DFT results

BaCu13 (space group Fm-3c)
functional: r2SCAN
Re εr at 633 nm wavelength: -9.6
imaginary part of the relative permittivity at 633 nm: 14

FeIrCl6 (space group P-31c)
functional: r2SCAN+U+rVV10
magnetization M: 0.00 μ_B/atom